Within hybrid DFT (HSE06), a V$_{\mathrm{Mg}}^{×}$ center in Mg$_3$ZrIr$_4$ [Im$\bar{3}$m] (32-atom cell, from the pure elements) (remark: doubtful: it includes the strain energy of another functional's geometry) is found to have a ΔE$_f$ of 4.06 eV.
The (11$\bar{2}$0) facet of SrCuGe [P$\bar{6}$m2] (8.3 Å film) was studied in DFT (r2SCAN), where its D(E) averaged from about 0.2 eV below to about 0.2 eV above E$_F$ equals 0.828 states/eV per atom.